Simulation summary

| Crystal | Space group | Case | Theory | Remark | Result |
|---|---|---|---|---|---|
| beryllium-doped ZrO2 in the polar Pca2_1 phase, Be on 3.12% of cation sites with compensating V_O on 1.56% of O sites | - | stress-free, single Zr31BeO63 special quasirandom structure, collective polarization reversal through the nonpolar tetragonal intermediate | HSE06 on r²SCAN+rVV10 geometries | - | calculated band gap (at the transition state) 5.55 eV |
| a-InGaZnO4 | - | O atom (bonded to 2 Ga and 1 Zn; 2.67 Å from the defect) at an O vacancy holding one H (charge -1; as H on metal; the missing O was bonded to 1 Ga and 2 Zn; nearest metals Zn at 1.9 Å, Ga at 2.0 Å, Zn at 2.1 Å, Ga at 2.6 Å and Zn at 2.9 Å) | HSE06 on r²SCAN geometries | such values missed their lab check; a learned potential made the glass; metals trap two of the electrons, and in HSE06 such forms are almost never as stable as charge +1; includes a lasting rearrangement of the glass | quadrupole coupling C_Q of ¹⁷O 4.72 MHz |
| polar orthorhombic (Pca2_1) ZrO2, Y on 6.25% of cation sites, Ge on 3.12% of cation sites, compensating O vacancies on 1.56% of O sites | - | cell and ions relaxed to zero stress, single Zr29Y2GeO63 SQS cell | DFT (PBEsol) | not checked against measurements | Hill bulk modulus 191 GPa; Hill shear modulus 85 GPa |
| non-crystalline In–Ga–Zn oxide with [In]:[Ga]:[Zn] = 2:1:1 | - | Zn atom (bonded to 4 O at 1.94 to 2.00 Å), defect-free, melt-quenched sample 1 | LAK on r²SCAN geometries | such values missed their lab check; a learned potential made the glass | quadrupole coupling C_Q of ⁶⁷Zn 17.4 MHz |
| clean GaN(0001)-2×2 with Ga adatoms | - | band of the Ga-O stretch of OH bonded to Ga (one mode per cell) at the reacting site after the step H2O(g) → OH* + H* (at an adatom and the nearest rest atom (bare Ga and bare Ga)), cell area 1.0 nm² | DFT (PBEsol) | not checked against measurements; the product may have lower forms; rough, from few k-points | infrared intensity (per cell, summed over both in-plane directions) 0.1 km/mol |
| BH2N(CH3)2 on Mo(321) | - | - | RPBE//rev-vdW-DF2 | the same calculation in rev-vdW-DF2 missed its lab check on binding energies | harmonic free energy of adsorption at 10 Pa (200 °C) -0.02 eV; harmonic free energy of adsorption at 10 Pa (300 °C) 0.26 eV; harmonic free energy of adsorption at 10 Pa (400 °C) 0.53 eV |
| reaction Ti(N(CH3)2)2Cl* + AlH(CH3)2Cl* → TiH(N(CH3)2)2Cl* + Al(CH3)2Cl* on Al-terminated Al3Ti(110) | - | - | optB88-vdW//rev-vdW-DF2 | the same calculation in rev-vdW-DF2 missed its lab check; only an estimate, as no saddle converged | activation barrier from the separately adsorbed reactants 0.41 eV |
| the aqueous cleavage of the Si-N bond of Si(NH2)3-NH2 (a cluster model of silicon nitride) by acid hydrolysis with H3O⁺ | - | 3 further explicit waters, etchant at 1 mol/L, associative path | DLPNO-CCSD(T)/CBS//B3LYP-D4 plus ωB97M-V/SMD solvation | this method missed its lab check | Gibbs energy of the reactant complex relative to the separated reactants (25 °C) -25.6 kJ/mol; Gibbs energy of the first transition state relative to the separated reactants (Si-O forms, 25 °C) 1.3 kJ/mol; Gibbs energy of the first intermediate relative to the separated reactants (adduct, 25 °C) -14.8 kJ/mol; Gibbs energy of the second transition state relative to the separated reactants (3 H transfers, 25 °C) 0.1 kJ/mol; Gibbs energy of the second intermediate relative to the separated reactants (adduct, 25 °C) -92.2 kJ/mol; Gibbs energy of the third transition state relative to the separated reactants (Si-N breaks, 25 °C) -49.0 kJ/mol |
| zinc-blende gallium arsenide | - | platinum on the gallium site, best-case growth conditions for incorporation, μ_Pt = -0.94 eV and μ_Ga = -0.48 eV with the elemental standard states as zero | r²SCAN with HSE06 band edges | the defect may not keep this charge in a larger cell; not checked against measurements | formation energy with Fermi level at valence band top (charge -3) 6.22 eV |
| methylated amorphous SiO2 (a model of SiOCH), with 2.8 Si-CH3 and 1.4 OH per nm² | - | HfCl4 adsorbed on a full inhibitor layer of acetic acid (bound by AcOH + OH* → C2H3O2* + H2O; 0.7 per nm²), 1.45 nm² cell | r²SCAN+rVV10 | one patch of a glass that a learned potential made; the slab may have a lower form | shortest distance from the molecule's Hf to an inhibitor's O 2.24 Å; height of the precursor's Hf above the undisturbed layer's top heavy atom 0.1 Å; net Bader charge of the adsorbed molecule -0.06 e |
| calcium-doped Hf0.5Zr0.5O2 in the polar Pca2_1 phase, Ca on 3.12% of cation sites with compensating V_O on 1.56% of O sites | - | film orientation (111), biaxial strain -3%, one Zr16Hf15CaO63 SQS, switching path: uniform, via tetragonal | DFT (PBEsol) | not checked against measurements | switching barrier 32.9 meV per formula unit; energy of the reversed state relative to the start, with the dopants left in place 26.0 meV per formula unit; spontaneous polarization (half the charge switched along c) 52.0 μC/cm² |
| initially bare wurtzite ZnO(10-10), after adsorbing 4.5 HBr per nm² | - | 1.34 nm² cell | r²SCAN+rVV10 | from a provisional projection | mean ICOHP of the intact back bonds to O before the modification (surface Zn bonded to 1 Br of the added atoms) -2.41 eV; mean ICOHP of the intact back bonds to O after the modification (surface Zn bonded to 1 Br of the added atoms) -1.87 eV |
| gas-phase dissociation AlHEt⁻ → AlEt + H⁻ | - | - | ωB97M-V//ωB97X-D3(BJ) | not checked against measurements | dissociation energy at 0 K 2.16 eV |
| Al(CH3)2F* dissociation to Al(CH3)2* + F* at the (110) surface of tungsten | - | - | rev-vdW-DF2 | this method missed its lab check | energy of the transition state relative to the gas-phase reactant -1.25 eV |
| gas-phase metathesis of SiCl(CH3)3 with SiH3N(CH3)2 yielding SiCl(CH3)2(N(CH3)2) and SiH3CH3 | - | - | CCSD(T)//ωB97X-D3(BJ) | not checked against measurements | reaction enthalpy at 298 K -16.3 kJ/mol |
| ligand redistribution MoCl5(g) + Al(CH3)3(g) → Mo(CH3)Cl4(g) + Al(CH3)2Cl(g) | - | - | r²SCAN-D4//ωB97X-D3(BJ) | not checked against measurements | reaction enthalpy at 298 K -84.9 kJ/mol |
| gas-phase ion-pair formation e⁻ + InCl2(SMe) → InCl(SMe)⁺ + Cl⁻ + e⁻ | - | - | ωB97M-V//ωB97X-D3(BJ) | not checked against measurements | thermochemical threshold energy at 0 K 7.59 eV |
| AlN(10-10) slab with each top Al terminated by a single NH2 and each top N by a single H | - | surface Al atom (bonded to 4 N; 2.7 Å below the surface's top heavy atom; one of 6 alike) | r²SCAN ΔSCF on r²SCAN+rVV10 geometries | its lab check passed, but had no case like this; its calibration, in a metal, may not carry over | core-level Al 2p3/2 binding energy (from the vacuum level, calibrated to one measured line) 77.59 eV |
| tantalum carbide (TaC) | Fm-3m, #225 | V_Ta–O complex | PBEsol on rescaled r²SCAN geometries | not checked against measurements | log10 of the vacancies per host atom needed to trap half of the O (100 °C) -50.2; log10 of the vacancies per host atom needed to trap half of the O (400 °C) -28.5; log10 of the vacancies per host atom needed to trap half of the O (800 °C) -18.4 |
| diamond (carbon) | - | substitutional boron atom next to a substitutional oxygen atom, charge +1, atom: B with 3 C at 1.55 Å and 1 O at 1.69 Å, part of the defect | r²SCAN ΔSCF | such values missed their lab check, which had only other elements | core-level B 1s binding-energy shift (relative to B on C's site at charge -1) 3.87 eV; initial-state part of the B 1s shift (relative to B on C's site at charge -1) 3.68 eV; final-state (screening) part of the B 1s shift (relative to B on C's site at charge -1) 0.19 eV |
| fcc Cu Σ17(410)[001] STGB with a solute P atom | - | solute at the Cu site with the most free volume, 1 atom per 0.79 nm² | r2SCAN meta-GGA | this method missed its lab check | segregation energy from a substitutional site in bulk Cu (negative if bound) 0.00 eV |
| model ruthenium native oxide, disordered RuO2 on Ru(0001), OH density 3.8 per nm² | - | reaction Ru(EtCp)2 → C14H17Ru* + H* (by C-H scission; Ru(EtCp)2 = bis(ethylcyclopentadienyl)ruthenium) at a full inhibitor layer of (dimethylamino)trimethylsilane (bound by SiMe3(NMe2) + H* → SiC3H9* + C2H7N; 2.5 per nm²), 1.57 nm² supercell | optB88-vdW//r²SCAN+rVV10 | not checked against measurements; from a constrained structure, not a true saddle; its electronic state is in doubt; one patch of a glass that a learned potential made | transition-state energy (relative to the separated reactants) 1.92 eV; activation barrier (from the adsorbed state) 2.87 eV; shift of the transition-state energy by the inhibitor (inhibited less uninhibited surface, each at its best site) 1.94 eV |
| non-crystalline In–Ga–Zn oxide with [In]:[Ga]:[Zn] = 1:2:1 | - | O atom (bonded to 1 In and 2 Ga; 3.28 Å from the defect) at interstitial H (charge +1; as a hydroxyl; nearest metals Ga at 2.4 Å, Ga at 2.4 Å, Zn at 2.4 Å, Ga at 2.7 Å and Zn at 2.9 Å) | r2SCAN meta-GGA | not checked against measurements; a learned potential made the glass; without the cell's charged background, about 0.2 eV higher per unit of positive charge; with the core hole its sign may differ | initial-state O 1s binding-energy shift (relative to its element's mean in the defect-free film) 0.28 eV; initial-state O 1s binding-energy shift (relative to the same atom without the defect) 0.04 eV |
| reaction SiN(CH3)2* + H* → HN(CH3)2* + Si* on Si-terminated TiSi(210) (axes b < c < a) | - | - | rev-vdW-DF2 | this method missed its lab check; the saddle is only one stage's, and another may be higher; DFT didn't follow the whole path | activation barrier from the separately adsorbed reactants 1.17 eV |